DFT results

We ran r2SCAN on r2SCAN+rVV10 geometries on a C atom (bonded to 3 C and Hf; one of 2 alike) of intact adsorbed Hf(MeCp)2Me(OMe) on hydroxylated m-HfO2(-111) with terminal and bridging OH coverages of 2.3 and 2.3 nm⁻² (0.76 nm⁻² coverage) and found that its Bader charge of C (ground state) is -0.16 e, its Bader charge of C (with the core hole, counting its charge) is -1.25 e, its adsorbate's gain of Bader electrons with the core hole (which overstates the charge transfer) is 0.11 and its range of the initial-state C 1s shifts over the like atoms (highest less lowest) is 0.09 eV.

When C_Si at the ISF on the (111) plane in silicon (Si) (space group Fd-3m) (in the q = 0 charge state) is calculated with DFT-r2SCAN, the Bader charge of C (on the site nearest the fault plane) is -2.48 e, the distance from C to its nearest atom (on the site nearest the fault plane) is 2.012 Å, the Bader charge of C (far from the fault) is -2.47 e, the distance from C to its nearest atom (far from the fault) is 2.013 Å and the relaxation volume (far from the fault) is -24.9 Å³.

We ran r2SCAN on r2SCAN+rVV10 geometries on a C atom (bonded to H and 2 C, and to Ru of the surface; one of 3 alike) of intact adsorbed benzene on Ru(0001) (clean surface) (0.99 nm⁻² coverage) and found that its Bader charge of C (ground state) is -0.15 e, its Bader charge of C (with the core hole, counting its charge) is -1.23 e and its adsorbate's gain of Bader electrons with the core hole (which overstates the charge transfer) is 0.85.

When a C atom (bonded to 2 H and 2 C; C-C 1.50 to 1.52 Å) of intact adsorbed Ru(EtCp)2 on clean RuAl(110) (1.00 nm⁻² coverage) is calculated with r2SCAN on r2SCAN+rVV10 geometries (remark: partly dissociated, with a bond stretched by over 18%; at best metastable, as a reacted form is lower), the Bader charge of C (ground state) is 0.07 e, the Bader charge of C (with the core hole, counting its charge) is -1.08 e and the adsorbate's gain of Bader electrons with the core hole (which overstates the charge transfer) is 0.69.

When a C atom (bonded to 3 H and N) of intact adsorbed MeNH2 on a-Al2O3 functionalized with OH at 7.2 groups/nm² (0.90 nm⁻² coverage) is calculated with r2SCAN on r2SCAN+rVV10 geometries (remark: one small patch, and a learned potential made the glass; the surface is metastable, as it has a lower form), the Bader charge of C (ground state) is 0.28 e, the Bader charge of C (with the core hole, counting its charge) is -0.78 e and the adsorbate's gain of Bader electrons with the core hole (which overstates the charge transfer) is 0.10.

When a C atom (bonded to O and Co, and to Co of the surface) of intact adsorbed CoCp(CO)2 on CoSi2(111) (bare, Si-Co-Si termination) (0.91 nm⁻² coverage) is calculated with r2SCAN on r2SCAN+rVV10 geometries (remark: partly dissociated, with a bond stretched by over 18%), the Bader charge of C (ground state) is 0.72 e, the Bader charge of C (with the core hole, counting its charge) is 0.03 e and the adsorbate's gain of Bader electrons with the core hole (which overstates the charge transfer) is 1.04.

When a C atom (in C3H7Cl2Si; bonded to 3 H and C) of reacted Si(nPr)Cl3 (split into C3H7Cl2Si (on Ti) and Cl (on Ti)) on bare TiN(100) (coverage 0.86 per nm²) is calculated with r2SCAN on r2SCAN+rVV10 geometries (remark: other products may be lower), the Bader charge of C (ground state) is 0.00 e, the Bader charge of C (with the core hole, counting its charge) is -1.10 e and the adsorbate's gain of Bader electrons with the core hole (which overstates the charge transfer) is 0.43.

When a C atom (in a molecule with no bond to the surface; bonded to H, 2 C and Ru; one of 10 alike) of intact adsorbed RuCp2 on hydroxylated α-cristobalite SiO2(101) (single silanols, 4.9 OH/nm²) (0.61 nm⁻² coverage) is calculated with r2SCAN on r2SCAN+rVV10 geometries, the Bader charge of C (ground state) is -0.14 e, the Bader charge of C (with the core hole, counting its charge) is -1.21 e, the adsorbate's gain of Bader electrons with the core hole (which overstates the charge transfer) is 0.05 and the range of the initial-state C 1s shifts over the like atoms (highest less lowest) is 0.17 eV.

When a C atom (bonded to 3 F, and to Al of the surface) of intact adsorbed CF3 on clean NiAl(110) (1.08 nm⁻² coverage) is calculated with r2SCAN on r2SCAN+rVV10 geometries (remark: at best metastable, as a reacted form is lower), the Bader charge of C (ground state) is 1.28 e, the Bader charge of C (with the core hole, counting its charge) is 0.75 e and the adsorbate's gain of Bader electrons with the core hole (which overstates the charge transfer) is 0.36.

We ran r2SCAN on r2SCAN+rVV10 geometries on a C atom (in C9H15Pt; bonded to H, 2 C and Pt, and to Ir of the surface; one of 2 alike) of the adsorbed product of the step Pt(MeCp)Me3 → C9H15Pt* + H* (Pt(MeCp)Me3 dissociates at a C-H bond of the ring's methyl) on Ir(111) (clean surface) (0.98 nm⁻² coverage) (remark: the product may have lower forms) and found that its Bader charge of C (ground state) is -0.16 e, its Bader charge of C (with the core hole, counting its charge) is -1.20 e and its adsorbate's gain of Bader electrons with the core hole (which overstates the charge transfer) is 0.76.

We ran r2SCAN on r2SCAN+rVV10 geometries on a C atom (bonded to 3 H and Si; one of 3 alike) of intact adsorbed SiMe3Cl on Mo(110) with one threefold-site O atom per two top-layer Mo atoms (2×1 periodicity) (0.89 nm⁻² coverage) (remark: at best metastable, as a reacted form is lower) and found that its Bader charge of C (ground state) is -0.77 e and its range of the initial-state C 1s shifts over the like atoms (highest less lowest) is 0.25 eV.

When a C atom (in C2H5; bonded to 3 H and C) of reacted GaEt3 (split into C4H10Ga (on Co) and C2H5 (on Co)) on Co(0001) (clean surface) (1.19 nm⁻² coverage) is calculated with r2SCAN on r2SCAN+rVV10 geometries (remark: other products may be lower), the Bader charge of C (ground state) is -0.02 e, the Bader charge of C (with the core hole, counting its charge) is -1.11 e and the adsorbate's gain of Bader electrons with the core hole (which overstates the charge transfer) is 0.57.

When a C atom (in C5MoO5; bonded to O and Mo, and to 3 W of the surface; C-O 1.31 Å, C-Mo 2.17 Å, C-surface W 2.20 to 2.32 Å) of the adsorbed product of the step Mo(CO)6 → Mo(CO)5* + CO* on W(110) (clean surface) (0.88 nm⁻² coverage) is calculated with r2SCAN on r2SCAN+rVV10 geometries (remark: the product may have lower forms), the Bader charge of C (ground state) is -0.13 e, the Bader charge of C (with the core hole, counting its charge) is -0.70 e and the adsorbate's gain of Bader electrons with the core hole (which overstates the charge transfer) is 1.09.

We ran DFT-r2SCAN on an Y-on-Si substitution (Y_Si) in 4H-silicon carbide (4H structure, charge state -1, at the silicon site coordinated by 4 carbon atoms at 1.88 to 1.89 Å) and found that its Bader charge of C (mean over 4 atoms 2.2 Å from the defect's centre) is -2.67 e, its Bader charge of C (one atom 3.0 Å from the defect's centre) is -2.71 e, its Bader charge of Si (mean over 9 atoms 3.1 Å from the defect's centre) is 2.75 e and its Bader charge of Si (one atom 3.2 Å from the defect's centre) is 2.73 e.

When a C atom (in C3H5O2; bonded to 2 O and C) of reacted EtCOOH (split into C3H5O2 (on Zr) and H (on O)) on ZrO2(-111) (monoclinic, hydroxylated, bridging OH at 4.5 nm⁻²) (0.75 nm⁻² coverage) is calculated with r2SCAN on r2SCAN+rVV10 geometries (remark: other products may be lower; less sure, as electrons probably drifted into a level that the hole pulls down), the Bader charge of C (with the core hole, counting its charge) is 0.48 e and the adsorbate's gain of Bader electrons with the core hole (which overstates the charge transfer) is 0.21.

When a C–N defect pair (C_S–N_S) in 2H-molybdenum disulfide (2H polytype, at the measured lattice, charge -1, atom: C with 1 N at 1.58 Å and 3 Mo at 2.02 Å, part of the defect) is calculated with DFT-r2SCAN, the Bader charge of C (ground state) is -0.62 e.